hybrid DFT (HSE06) gives the complex formed by a substitutional F impurity at the O site and a vacancy on the O sublattice (F_O–V_O) in monoclinic ZrO2 (P2_1/c) (charge 0, spin 1/2, on the O site with 4 Zr at a mean 2.21 Å and the O site with 3 Zr at a mean 2.09 Å, about C1 symmetry, nucleus: Zr with 6 O at 2.06 to 2.26 Å, 3.34 Å from the atom with the most spin) (remark: hardly checked against measurements for such a metal; much of the isotropic part may be the PAW potential's error; the isotropic part is numerically unsure by about 3 MHz; the orbital term is left out, and may be large; the isotropic part lacks core polarization) an A(⁹¹Zr) principal value (smallest in magnitude) of -4.78 MHz, a zirconium-91 principal hyperfine coupling (intermediate in magnitude) of -9.56 MHz and a ⁹¹Zr hyperfine interaction tensor eigenvalue of greatest magnitude of -20.9 MHz.

hybrid DFT (HSE06) predicts that interstitial H next to interstitial O in HfZrO4 (Pc) (polar orthorhombic phase, Hf and Zr in alternate (001) planes, charge 0, spin 1/2, about C1 symmetry, nucleus: Zr with 7 O at 2.10 to 2.24 Å, 3.6 Å from the atom with the most spin) (remark: this charge is never the stable one; the isotropic part is numerically unsure by about 3 MHz; the isotropic part lacks core polarization) has an A(⁹¹Zr) principal value (smallest in magnitude) of 5.20 MHz, a zirconium-91 principal hyperfine coupling (intermediate in magnitude) of 7.77 MHz and a ⁹¹Zr hyperfine interaction tensor eigenvalue of greatest magnitude of 8.13 MHz.